First-principles data

Compound  Symmetry  Theory  Remark  Mixing energy relative to In2Ga3AlAs6 and In2Ga3AlSb6 in the Cm structure [meV atom⁻¹]
In2Ga3AlSb4As2  Cm  DFT (PBEsol)  -  28.11
In2Ga3AlSbAs5  Cm  vdW-DF  doubtful: it includes the strain energy of another functional's geometry  26.03